Computed values

Q: What does r2SCAN+rVV10//rev-vdW-DF2 give for the elementary step COH* + * → CO* + H* on Al3Ti(110) with Al termination (remark: the same calculation in rev-vdW-DF2 missed its lab check)?
A: The activation energy (E_a) relative to the adsorbed reactant state is 0.72 eV.

Task: estimate the r2SCAN ΔSCF result for interstitial Ga in wurtzite GaN in P63mc (charge +3, atom: N with 5 Ga at 1.95 to 2.14 Å, 1.9 Å from the defect) (remark: such values missed their lab check).
Answer: ΔE_B(N 1s) relative to the perfect crystal 1.75 eV, initial-state N 1s binding-energy shift with respect to the pristine crystal 1.97 eV and ΔE_B(N 1s) due to final-state effects (vs. the pristine host) -0.22 eV

Q: What does DFT-r2SCAN give for an O atom (bonded to 2 In and 1 Zn; to 2 In, 1 Ga and 1 Zn without the defect; 2.53 Å from the defect) at an O vacancy (charge 0; the missing O was bonded to 1 In, 1 Ga and 2 Zn; nearest metals Ga at 1.7 Å, Zn at 1.8 Å, Zn at 2.3 Å, In at 2.4 Å and Zn at 3.2 Å) in amorphous InGaZnO4 (remark: such values missed their lab check; a learned potential made the glass)?
A: The electric quadrupole coupling constant C_Q of the O-17 nucleus is 3.61 MHz and the asymmetry parameter of the nuclear quadrupole interaction is 0.30.

Q: What does PBEsol on r2SCAN geometries give for an additional potassium atom in the amorphous WN matrix (initially placed in the largest voids and relaxed, averaged over sites) (remark: the same calculation in r2SCAN missed its lab check; a learned potential made the glass; a lower path may be missing; some hops end in hardly any well; other atoms move most in some hops; single hops understate the barrier to diffusion)?
A: The activation energy of the lowest-barrier elementary jump is 3.27 eV and the saddle-point solution energy of the lowest-barrier hop vs. bulk K is 4.32 eV.

Task: estimate the r2SCAN+rVV10 result for a neutral C atom on Si's site in Cl-covered Si(001)-2×1 (2.36 nm² surface cell).
Answer: average C–host bond length in the topmost atomic layer 1.98 Å, ⟨d(C–host)⟩ for C in atomic layer 2 1.98 Å, mean length of the C atom's bonds to the host (in the third atomic layer (between the dimer rows)) 2.02 Å, mean length of the C atom's bonds to the host (in the third atomic layer (under a dimer row)) 1.98 Å, mean length of the C atom's bonds to the host (in the fourth atomic layer (between the dimer rows)) 2.02 Å and mean length of the C atom's bonds to the host (in the fourth atomic layer (under a dimer row)) 1.98 Å

Task: estimate the DD-PBE0 result for one added water molecule (whole or as two hydroxyls) in amorphous In-Ga-Zn oxide (In:Ga:Zn = 1:4:1) (at a site beside a void where it rests at charge 0 as two hydroxyls, with O bonded to In at 2.10 Å, In at 2.20 Å, and O bonded to Zn at 1.97 Å, In at 2.16 Å) (remark: a learned potential made the glass; not checked against measurements, and a related check on crystals missed; one site in one model).
Answer: energy difference ΔE (two hydroxyls minus intact molecule) -0.45 eV

Task: estimate the PBEsol with a finer k-mesh on r2SCAN+rVV10 geometries result for (111)-oriented polar orthorhombic Hf0.5Zr0.5O2 (space group Pca2_1) between short-circuited (0001)-oriented ruthenium electrodes (6 cation planes thick, ordered alloy, hcp Ru strained to fit the film, abrupt single-domain model, polarization counted from cubic fluorite, with 1 O added for each outermost cation at its top interface, polarized away from the top interface) (remark: the same calculation in HSE06 missed its lab check).
Answer: E_C − E_F at the interface that the polarisation points away from 2.25 eV, electron injection barrier at the electrode to which the polarization points 1.77 eV, Schottky barrier for holes Φ_Bp (P away from the contact) 1.71 eV and p-type SBH (polarization into the interface) 2.19 eV

Task: estimate the r2SCAN+rVV10//rev-vdW-DF2 result for the reaction NH* → H* + N* on Al/Ir-terminated IrAl(110) (remark: the same calculation in rev-vdW-DF2 missed its lab check).
Answer: activation energy (E_a) relative to the adsorbed reactant state 1.59 eV

Task: estimate the DFT-r2SCAN result for substitutional Si on the W site in amorphous W4N (averaged over the different sites) (remark: not checked against measurements; a learned potential made the glass; sites were chosen for an easy hop of the host's atom).
Answer: solute–vacancy binding energy for an adjacent W vacancy (positive = attraction) 0.11 eV, energy barrier for hopping into an adjacent W vacancy 0.59 eV and relative activation energy for vacancy hopping vs W (barrier difference less binding) -0.33 eV

Q: What does r2SCAN+rVV10 on rescaled rev-vdW-DF2 geometries give for a single hafnium solute atom on a substitutional site 2.3 Å below the (111) surface of palladium (remark: the same calculation in rev-vdW-DF2 missed its lab check on pure metals)?
A: The substitution energy E_sub (Hf on the Pd site, elemental solid reference states) is -4.70 eV and the segregation energy relative to the equivalent site 4.5 Å below the surface (negative if this site is favored) is -0.34 eV.

Task: estimate the r2SCAN+rVV10 result for tetragonal (P42/nmc) Hf0.5Zr0.5O2 with Gd on 6.25% of the cation sites and compensating vacancies on 1.56% of the O sites (clamped to the polar phase's (001) plane at +1% biaxial strain, in its own lowest orientation, one quasi-random Hf15Zr15Gd2O63 cell) (remark: not checked against measurements; the tetragonal cell is distorted, and is tetragonal only on average).
Answer: shortest lattice parameter of the pseudocubic cell 5.082 Å, b_pc (a_pc ≤ b_pc ≤ c_pc) 5.108 Å and length of the longest pseudocubic cell edge 5.321 Å

Task: estimate the DD-PBE0 result for hydrogen interstitial defect in amorphous In-Ga-Zn oxide of metal composition In:Ga:Zn = 3:1:2 (realization no. 4 of the 168-atom cell) (remark: a learned potential made the glass; the activation energy is too high, to judge by measurements).
Answer: percolation barrier for migration, referenced to the deepest site, charge +1 1.23 eV

Task: estimate the rev-vdW-DF2 result for HNMe2 adsorbed on bare Ir(111) (coverage 0.98 per nm², intact) (remark: the same calculation in r2SCAN+rVV10 missed its lab check).
Answer: adsorption energy E_ads (negative = exothermic) -1.51 eV

Q: What does ωB97M-V//ωB97X-D3(BJ) give for the gas-phase reaction RuO4 + SiF(OSiH3)3 → RuO3(OSi(OSiH3)3)F (second reactant: a molecular model of a fluoride; surface modeled: silica)?
A: The Eckart tunneling coefficient of the highest-lying transition state at 100 °C is 1, the Eckart tunneling coefficient of the highest-lying transition state at 200 °C is 1, the Eckart tunneling coefficient of the highest-lying transition state at 300 °C is 1 and the Eckart tunneling coefficient of the highest-lying transition state at 400 °C is 1.

Q: What does HSE06-D3(BJ)//r2SCAN+rVV10 give for RuO4 adsorbed on amorphous Al2O3 with 7.2 OH per nm² (1.11 nm² cell) (remark: not checked against measurements; includes a surface proton's move; one patch of a glass that a learned potential made; the slab has a lower form)?
A: The E_ads of the molecule (negative = bound) is -0.92 eV.

Q: What does harmonic transition-state theory on rev-vdW-DF2 give for cyclo[C(CH(CH3)2)CH2CH2CH(CH3)CHCH](ads) → cyclo[C(CH(CH3)2)CH2CH2C(CH3)CHCH](ads) + H(ads) on Ru(0001) (remark: this method missed its lab check on barriers)?
A: The log10 of the rate constant of the forward reaction in s⁻¹ at 200 °C is 7.8, the log10 of the rate constant of the forward reaction in s⁻¹ at 300 °C is 8.9, the log10 of the rate constant of the forward reaction in s⁻¹ at 400 °C is 9.6 and the log10(k_rev/s⁻¹) at 300 °C, per site at unit coverages is 6.3.

Task: estimate the r2SCAN+rVV10 result for a free-standing (010) slab of monoclinic (P21/c) HfO2 with 6 cation layers (p(1×2) cell, clean slab) (remark: not checked against measurements).
Answer: abs. IP polar displacement, cations vs. anions, film center 0.056 Å and absolute out-of-plane polar displacement of the cations with respect to the anions at mid-film 0.000 Å

Task: estimate the PBEsol on r2SCAN+rVV10 geometries result for a free-standing (001) slab of monoclinic (P21/c) ZrO2 with 6 cation layers (biaxially strained by +3%, no adsorbates) (remark: not checked against measurements).
Answer: E_surf (mean of both faces, relative to the equally strained crystal) 1.53 J/m^2, ΔE vs. unstrained bulk m-phase (P21/c) 537.8 meV per cation, relative energy of the identically strained bulk counterpart (unstrained monoclinic P21/c bulk taken as zero) 84.4 meV per cation and abs(E_vac(top face) − E_vac(bottom face)) 0.00 eV

Q: What does BEEF-vdW + harmonic transition-state theory on rescaled rev-vdW-DF2 geometries and vibrations give for out-diffusion of nitrogen at the (110) face of tungsten (from the preferred subsurface site in the top 2.15 Å to the preferred adsorption site, at 1.8 N atoms per nm²)?
A: The log10 k (k in s⁻¹) at 200 °C is 11.6, the log10 k (k in s⁻¹) at 300 °C is 11.8 and the log10 k (k in s⁻¹) at 400 °C is 12.0.

Task: estimate the B3LYP-D4/C-PCM result for the aqueous cleavage of the Si-O bond of Si(OH)3-OSiH3 (a cluster model of SiO2) by two HF (3 further explicit waters, etchant at 1 mol/L, its parts already together, associative path) (remark: this method missed its lab check).
Answer: G(top) − G(bottom) at 25 °C for the two points that set the ωB97M-V barrier 62.0 kJ mol⁻¹

Task: estimate the a collision-limit estimate on ωB97M(2)//PBE0-D3(BJ) result for the gas-phase reaction Ta(NtBu)(OiPr)3 → Ta(NtBu)(OiPr)2 + OiPr (remark: not checked against measurements).
Answer: upper bound on log10(k∞/s⁻¹) at 200 °C -32.1, upper bound on log10(k∞/s⁻¹) at 300 °C -22.7 and upper bound on log10(k∞/s⁻¹) at 400 °C -16.1

Q: What does DFT-r2SCAN give for a Zn atom (bonded to 5 O; to 4 O without the defect; 3.13 Å from the defect) at interstitial H (charge -1; as H on metal; nearest metals Zn at 1.7 Å, Ga at 1.7 Å, Zn at 3.1 Å, Ga at 3.2 Å and Zn at 3.2 Å) in amorphous gallium zinc oxide with an atomic Ga:Zn ratio of 5:1 (remark: such values missed their lab check; a learned potential made the glass; usually not the lowest form at this charge; includes a lasting rearrangement of the glass)?
A: The C_Q(⁶⁷Zn) is 23.6 MHz and the asymmetry parameter of the nuclear quadrupole interaction is 0.80.

Q: What does transition-state theory on optB88-vdW//r2SCAN+rVV10 give for the reaction PH3 → PH2* + H* (opening one of the surface's Si-Si bonds) on H–Si(110) (every top-layer Si singly H-terminated) (lateral cell area 1.25 nm², under 10 Pa of gas) (remark: r2SCAN+rVV10 missed its lab check on sticking probabilities; the product can fall back, so it assumes a further step that takes 1 s)?
A: The base-10 logarithm of the per-site net rate in s⁻¹ at 150 °C, assuming no competing reactions is -18.4, the base-10 logarithm of the per-site net rate in s⁻¹ at 250 °C, assuming no competing reactions is -14.5, the base-10 logarithm of the per-site net rate in s⁻¹ at 350 °C, assuming no competing reactions is -12.8 and the base-10 logarithm of the per-site net rate in s⁻¹ at 450 °C, assuming no competing reactions is -12.5.

Task: estimate the rev-vdW-DF2 result for the band of the rock of CH2 bonded to C and N (mixed with the rock of CH3 bonded to C; the lower in wavenumber of 2 such; 2 modes per cell) at the reacting site after the step O-H* + Hf(NEtMe)4 → O-Hf(NEtMe)3* + HNEtMe on α-cristobalite SiO2(101) with 4.9 single silanols per nm² (1.6 nm² cell) (remark: such values missed their lab check in r2SCAN+rVV10; the product may have lower forms).
Answer: harmonic vibrational frequency (intensity-weighted average) 776 1/cm

Task: estimate the r2SCAN on HSE06 geometries result for a Cl dopant on a N site in aluminum nitride (charge +1, spin 1/2, about Cs symmetry, nucleus: Al with 4 N at 1.87 to 1.90 Å, 3.32 Å from the atom with the most spin) (remark: the isotropic part lacks core polarization).
Answer: isotropic hyperfine parameter a for ²⁷Al 43.9 MHz and axial hyperfine coupling constant b of ²⁷Al with A∥ = a + 2b 1.52 MHz

Q: What does DFT-r2SCAN give for an O atom (bonded to 1 In, 2 Ga and 1 Zn; to 1 In, 1 Ga and 2 Zn without the defect; 3.84 Å from the defect) at interstitial H (charge -1; as H on metal; nearest metals Ga at 1.6 Å, Ga at 2.4 Å, Zn at 2.4 Å, Ga at 2.8 Å and Zn at 2.9 Å) in amorphous In-Ga-Zn-O (In:Ga:Zn = 1:3:2) (remark: not checked against measurements; a learned potential made the glass; usually not the lowest form at this charge; includes a lasting rearrangement of the glass; without the cell's charged background, about 0.2 eV higher per unit of positive charge; with the core hole its sign may differ)?
A: The initial-state oxygen 1s core-electron binding energy minus its mean value in the film without defects is -0.15 eV and the initial-state chemical shift of the O 1s XPS binding energy from the same atom's defect-free value is 0.03 eV.

Task: estimate the RPBE on rescaled rev-vdW-DF2 geometries result for a single silver solute atom on a substitutional site 4.6 Å below the (110) surface of niobium (remark: the same calculation in rev-vdW-DF2 missed its lab check on pure metals).
Answer: substitution energy E_sub (Ag on the Nb site, elemental solid reference states) 0.57 eV

Task: estimate the ωB97M-V//ωB97X-D3(BJ) result for the gas-phase dissociation Nb(OEt)3⁻ → Nb(OEt)2⁻ + OEt (remark: not checked against measurements; a structure keeps a stray imaginary mode; the ion is at best metastable).
Answer: 0 K dissociation energy 3.61 eV

Task: estimate the ωB97M-V//ωB97X-D3(BJ) result for the gas-phase dissociation AlMe2I → AlMeI + CH3 (remark: not checked against measurements).
Answer: bond dissociation energy at 0 K 3.57 eV

Task: estimate the r2SCAN-D4/SMD//B3LYP-D4 result for the aqueous GeCl(OH)2-OGeH3 + F⁻ reaction (Ge–O cleavage, GeO2 cluster model) (1 M etchant, 3 more waters treated explicitly, associative channel) (remark: this method missed its lab check).
Answer: G(reactant complex) − G(separated reactants) at 25 °C 6.9 kJ mol⁻¹, relative Gibbs energy of TS1 (Ge-F formation, 25 °C, separated reactants taken as zero) 17.9 kJ mol⁻¹, relative Gibbs energy of intermediate 1 (adduct, 25 °C, separated reactants = 0) -14.5 kJ mol⁻¹, ΔG_TS2 relative to the free reactants (Ge-O bond forming, T = 25 °C) 21.2 kJ mol⁻¹, Gibbs free energy change from the separated reactants to the second intermediate, an adduct, at 25 °C 10.4 kJ mol⁻¹ and Gibbs energy ΔG of transition state 3 (involving 2 hydrogen transfers) at 25 °C referenced to the reactants at infinite separation 33.0 kJ mol⁻¹

Q: What does B2GP-PLYP-D3(BJ)//ωB97X-D3(BJ) give for gaseous GaMe2(CH2SiMe3) (name: dimethyl(trimethylsilylmethyl)gallium) (remark: not checked against measurements; the ion is at best metastable)?
A: The electron affinity E(optimized neutral) − E(optimized anion) is -0.05 eV and the vertical electron detachment energy of the anion is 0.73 eV.

Q: What does r2SCAN-D4/SMD//B3LYP-D4 with no outer waters give for the aqueous conversion of [TiF3(H2O)3] (octahedral, doublet) to [TiF3(H2O)2] (trigonal bipyramidal, doublet) (balanced by liquid water) (remark: not checked against measurements)?
A: The ΔG° at 25 °C is 16.9 kJ mol⁻¹.